1. otherwise clean GaP(110), reaction SiH3* → SiH2* + H* (decomposition of an adsorbed fragment; the group's H moves to a surface Ga atom that is two bonds from its site, and its Si atom bonds to a surface P atom that is three or more bonds from its site) at two bonded surface atoms (Ga-SiH3 and P-H), 1.25 nm² cell: r2SCAN+rVV10 d(H–Ga) of the new bond in the product 1.55 angstrom, d(Si–P) of the new bond in the product 2.36 angstrom